With r2SCAN+rVV10, we obtain for orthorhombic PHF4 (space group Cmcm) a ρ of 2.41 g/cm^3, an energy above the convex hull of competing phases of 36 meV atom⁻¹ and a cohesive energy (E_coh) of 3.84 eV/atom.